Task: estimate the ωB97X-D3(BJ) result for the gas-phase abstraction Al(C2H5)3 + F → Al(CH3CH)(C2H5)2 + HF.
Answer: q_Hirshfeld(Al) in product 1 0.53 e, r_F–H (new bond in product 2) 0.93 Å, Mayer bond index for the F-H bond formed in the second product 0.97 and Hirshfeld charge on F in the second product -0.22 e

Task: estimate the r²SCAN on r²SCAN+rVV10 geometries result for the adsorbed product of the step O-WF5* + N2H4 → O-WF4(NHNH2)* + HF (earlier: WF6 binds at O-H and loses F as HF) on α-cristobalite SiO2(101) with 4.9 Q³ silanols/nm² (adsorption density 0.61 nm⁻²) (remark: the product may have lower forms).
Answer: adsorption-induced vacuum level shift ΔE_vac (relative to the surface without adsorbate) 0.13 eV

Task: estimate the CCSD(T)//ωB97X-D3(BJ) (ωB97X-V for some structures) result for the homogeneous gas-phase protolytic reaction between WH2(O)F2 and H2 producing WH3(O)F and HF (remark: the same calculation in ωB97M-V missed its lab check on activation energies; its basis overbinds saddles with such heavy atoms, so the barrier is probably too low).
Answer: ΔH‡ (298 K, singlet path, vs. separated reactants) 109.3 kJ mol⁻¹

Task: estimate the RPBE on rescaled r²SCAN geometries result for a free-standing 1.17 nm thick (001) film of TaAs in I41md (8 atomic layers, unlike faces with the top one Ta-terminated, with 8.4 N atoms/nm² adsorbed in an ordered layer on the top face, 300 K, current along the more conductive in-plane <100> axis) (remark: not checked against measurements).
Answer: ballistic conductance per width G/W at -0.2 eV relative to the Fermi level 6.70 G₀/nm, ballistic conductance per width G/W at -0.1 eV relative to the Fermi level 7.00 G₀/nm, ballistic conductance per width G/W at +0.1 eV relative to the Fermi level 4.03 G₀/nm and ballistic conductance per width G/W at +0.2 eV relative to the Fermi level 3.33 G₀/nm

Task: estimate the rev-vdW-DF2//r²SCAN+rVV10 result for the reaction CdBr2* → Cd vacancy + CdBr2(g) at a top Cd atom (originally bonded to 7 F) on CdF2(111) facet (A = 1.50 nm² per surface cell) (remark: not checked against measurements).
Answer: energy change on desorption of the etch product 3.65 eV

Q: What does RPBE-D3//r²SCAN+rVV10 give for InMe3 adsorbed on chlorinated α-Al2O3(0001), with 5.1 terminal Cl and 5.1 bridging OH per nm² (non-dissociative adsorption, θ = 0.73 nm⁻²) (remark: not checked against measurements; at best metastable, as a reacted form is lower in r2SCAN+rVV10)?
A: The E_ads (negative for stable adsorption) is -0.38 eV.

Task: estimate the PBE0-D3(BJ)//ωB97X-D3(BJ) result for the reactant complex of the gas-phase protolysis In(NH2)2F + NH3 → In(NH2)3 + HF (singlet) (remark: not checked against measurements).
Answer: ΔH_298 with respect to the isolated reactants -88.1 kJ mol⁻¹

Q: What does RPBE give for the •Ga≡N3 defect near the SiO2/GaN(1-100) interface (0.7 Å into the GaN from interface 2, total charge 0, reaction: Ga• + H2O → Ga-OH + H) (remark: one path at one site in one model; a doubtful saddle; no saddle lies above both ends; not checked against measurements)?
A: The transition-state energy, E_TS, with the bare neutral dangling bond and H2O in the gas phase as the energy zero is 2.14 eV.

Q: What does PBEsol ΔSCF on r²SCAN+rVV10 geometries give for a C atom (in C6H15O3Si; bonded to 2 H, O and C; one of 3 alike) of reacted Si(OEt)4 (split into C6H15O3Si (on Hf and O) and C2H5O (on Hf)) on fluorinated (001) surface of monoclinic HfO2 with a bridging F coverage of 7.6 nm⁻² (adsorption density 0.95 nm⁻²) (remark: not checked against measurements; one of several forms of this termination; the surface is metastable, as it has a lower form; other products may be lower)?
A: The core-level C 1s binding-energy shift relative to C bonded to 2 H, O and C in gaseous Si(OEt)4 is 0.12 eV.

Task: estimate the TASK on r²SCAN+rVV10 geometries result for a short-circuited TiN(111)/AlN(0001)/TiN(111) capacitor with a wurtzite film and Ti-terminated electrodes (8 cation planes thick, rock-salt TiN strained to fit the film, abrupt single-domain model, with 2/3 N added for each outermost cation at its top interface) (remark: not checked against measurements; an electrode reconstructed).
Answer: ΔΦ_Bn (mean of top and bottom interfaces, up minus down polarization) -0.42 eV

Task: estimate the r²SCAN+rVV10 result for the band of the symmetric Sn-Cl stretch of Cl bonded to Sn (mixed with the motion of the slab's own bonds; 2 modes per cell) at the reacting site after the step SnCl4(g) → SnCl3* + Cl* (at two bonded surface atoms (bare Si and bare Si)) on Si(110) slab with H atoms on the remaining surface sites (A_cell = 1.3 nm²) (remark: not checked against measurements; the product may have lower forms; less sure, as it couples to atoms that were held).
Answer: IR intensity per cell with the field normal to the surface 12 km/mol

Q: What does HSE06 on r²SCAN geometries give for an O atom (bonded to 2 In and 1 Zn at 1.94 to 2.13 Å) in non-crystalline In–Ga–Zn oxide with [In]:[Ga]:[Zn] = 4:1:1 (no defects, quench #5) (remark: such values missed their lab check; a learned potential made the glass; the sign means little, as η is near 1)?
A: The ¹⁷O C_Q is 5.08 MHz.

Task: estimate the ωB97M-V/C-PCM//B3LYP-D4 result for the aqueous cleavage of the In-O bond of In(OH)2(H2O)-OZn(OH)(H2O)2 (a cluster model of an oxide of In, Ga, Zn or Sn, such as IGZO or ITO) by oxalic acid (microsolvated by 3 extra waters, 1 mol/L etchant, metal binds the entering ligand first) (remark: this method missed its lab check; the metal has fewer neighbors than in many solids, so may react far more easily than its film; the metal may hold too few waters; ωB97M-V's barriers on metals are below measured ones; forms with a further bridge, which can be much lower, were left out).
Answer: base-10 logarithm of the per-bond Eyring rate in s⁻¹ at 25 °C and an etchant concentration of 1 mol L⁻¹ 3.5

Task: estimate the DD-RSH-CAM result for W on Al's site in GaAl3P4 in P-43m (an ordered alloy) (remark: spin-orbit coupling matters here, and is left out; less sure for a partly filled d or f shell).
Answer: (+/0) level relative to the valence band maximum 1.56 eV, (+/0) level's depth below the conduction band minimum 0.90 eV, (0/-) level relative to the valence band maximum 2.23 eV and (0/-) level's depth below the conduction band minimum 0.23 eV

Q: What does RPBE//rev-vdW-DF2 give for the reaction CuCl* → Cu* + Cl* on Al-terminated θ-CuAl2(001) precovered with 19.2 H per nm² (1.46 nm² cell) (remark: this method puts whole depositions too far uphill; the surface itself rearranges)?
A: The ΔE_rxn (species adsorbed separately) is -0.01 eV.

Q: What does HSE06 ΔSCF give for a C atom (bonded to 4 Si at 1.88 Å; 3.1 Å from the defect's centre; 3.7 Å into the 4H-SiC from the interface) at a C vacancy (charge 0; 6.9 Å into the 4H-SiC from the interface) in a stack of SiO2/4H-SiC(11-20) (remark: atoms' shifts narrowly missed their lab check; one small model of the interface)?
A: The C 1s core-level shift (CLS) referenced to the same atom in the defect-free cell is -0.14 eV.